Calculated properties

Crystal & Symmetry & System & Theory & Remark & Result & observed \\
\hline
hcp Fe & P63/mmc & - & EAM (force field) & - & shear modulus (Hill average) 27.82 GPa; Young's modulus (Hill average) 76.50 GPa; elastic constant C11 142.8 GPa; elastic constant C12 115.4 GPa; elastic constant C13 48.50 GPa; elastic constant C33 208.5 GPa & Fe (Im-3m): shear modulus 81.6 GPa (293 K); Fe (bcc, Im-3m): Young's modulus 200 GPa (average) \\
NiCoLa$_2$Te$_6$ & R-3, #148 & - & MACE-MPA-0 (machine-learned potential) & - & shear modulus (Hill average) 18.39 GPa; Young's modulus (Hill average) 50.26 GPa; elastic constant C11 100.9 GPa; elastic constant C12 60.43 GPa; elastic constant C13 46.18 GPa; elastic constant C33 72.27 GPa & - \\
SiSSe & P3m1 & on the lattice of GeSSe & PBE+D3(BJ) & - & shear modulus (Hill average) 25.00 GPa; Young's modulus (Hill average) 58.34 GPa; elastic constant C11 123.1 GPa; elastic constant C12 26.96 GPa; elastic constant C13 4.77 GPa & - \\
HfSiC$_2$ & P3m1, #156 & - & MACE-MPA-0 (machine-learned potential) & doubtful: it relaxed to a cell whose proportions differ from the given one's by over 8% & shear modulus (Hill average) 51.35 GPa; Young's modulus (Hill average) 139.3 GPa; elastic constant C11 260.8 GPa; elastic constant C12 154.5 GPa; elastic constant C13 118.8 GPa; elastic constant C33 186.7 GPa & - \\
Sn$_2$Cu$_2$Ni$_3$Co & Pm, #6 & - & MACE-MPA-0 (machine-learned potential) & - & shear modulus (Hill average) 50.88 GPa; Young's modulus (Hill average) 136.8 GPa; Poisson's ratio (Hill average) 0.344; longitudinal speed of sound in a polycrystal 4.777 km/s; transverse speed of sound in a polycrystal 2.331 km/s; elastic Debye temperature 329.1 K & - \\
AlNO$_4$ & P3$_2$21, #154 & - & MACE-MPA-0 (machine-learned potential) & - & shear modulus (Hill average) 43.75 GPa; Young's modulus (Hill average) 111.7 GPa; energy relative to the P3121 structure 0.00 meV/atom; Poisson's ratio (Hill average) 0.277; longitudinal speed of sound in a polycrystal 7.081 km/s; transverse speed of sound in a polycrystal 3.933 km/s & - \\
PbGe3 & Cmcm & - & DFT-LDA & - & shear modulus (Hill average) 26.85 GPa; Young's modulus (Hill average) 69.14 GPa; Poisson's ratio (Hill average) 0.288; longitudinal speed of sound in a polycrystal 3.696 km/s; transverse speed of sound in a polycrystal 2.018 km/s; elastic Debye temperature 224.0 K & - \\
VWO$_4$ & P2$_1$/c, #14 & - & PET-OMat-S (machine-learned potential) & - & shear modulus (Hill average) 94.88 GPa; Young's modulus (Hill average) 246.7 GPa & - \\
AgAuCu$_2$ & Pmm2, #25 & - & EAM (force field) & - & shear modulus (Hill average) 33.11 GPa; Young's modulus (Hill average) 91.71 GPa; Poisson's ratio (Hill average) 0.385; longitudinal speed of sound in a polycrystal 3.812 km/s; transverse speed of sound in a polycrystal 1.649 km/s; elastic Debye temperature 226.3 K & - \\
wurtzite GaSb & P6$_3$mc, #186 & - & DFT (PBEsol) & - & shear modulus (Hill average) 30.41 GPa; Young's modulus (Hill average) 76.05 GPa; elastic constant C11 96.56 GPa; elastic constant C12 33.57 GPa; elastic constant C13 21.83 GPa; elastic constant C33 109.6 GPa & GaSb (phase not stated): shear modulus 34.2 GPa (isotropic average); GaSb (zincblende, F-43m): Young's modulus 88 GPa (isotropic polycrystal average) \\
LiAu7O4 & C2/m & - & SevenNet-l3i5 (machine-learned potential) & - & shear modulus (Hill average) 6.62 GPa; Young's modulus (Hill average) 19.33 GPa; Poisson's ratio (Hill average) 0.460; longitudinal speed of sound in a polycrystal 2.739 km/s; transverse speed of sound in a polycrystal 0.743 km/s; elastic Debye temperature 98.67 K & - \\
CoRuMoTi & Pmmm, #47 & - & PET-OMat-S (machine-learned potential) & - & shear modulus (Hill average) 42.15 GPa; Young's modulus (Hill average) 118.1 GPa; Poisson's ratio (Hill average) 0.401; longitudinal speed of sound in a polycrystal 5.331 km/s; transverse speed of sound in a polycrystal 2.165 km/s; elastic Debye temperature 302.6 K & - \\
Al$_5$Cu$_2$Ag$_2$Rh & Cm, #8 & - & SevenNet-l3i5 (machine-learned potential) & - & shear modulus (Hill average) 31.80 GPa; Young's modulus (Hill average) 86.95 GPa & - \\
CrFeCoNi & Pmm2 & - & MEAM (force field) & - & shear modulus (Hill average) 52.38 GPa; Young's modulus (Hill average) 144.2 GPa; Poisson's ratio (Hill average) 0.377; longitudinal speed of sound in a polycrystal 5.680 km/s; transverse speed of sound in a polycrystal 2.526 km/s; elastic Debye temperature 377.0 K & CrFeCoNi (Fm-3m): shear modulus 84 GPa (polycrystal), Young's modulus 215 GPa (polycrystal); CrFeCoNi (fcc, Fm-3m): Poisson's ratio 0.28 (polycrystal), longitudinal speed of sound 5.861 km/s (polycrystal), transverse speed of sound 3.22 km/s (polycrystal) \\
MgZnSnO4 & Imma & - & DFT (PBEsol) & - & shear modulus (Hill average) 56.70 GPa; Young's modulus (Hill average) 152.1 GPa & - \\
In$_4$PAs$_2$Sb & I-42m, #121 & - & DFT (PBEsol) & - & shear modulus (Hill average) 25.87 GPa; Young's modulus (Hill average) 66.98 GPa; elastic constant C11 77.26 GPa; elastic constant C12 42.78 GPa; elastic constant C13 43.18 GPa; elastic constant C33 76.08 GPa & - \\